formula & symmetry & system & method & density of states within about 0.2 eV of the Fermi energy [states/eV per atom] \\
\hline
orthorhombic Ti$_{5}$Ru & No. 65 & [100] axis strained uniaxially by +2% & rev-vdW-DF2 & 1.286 \\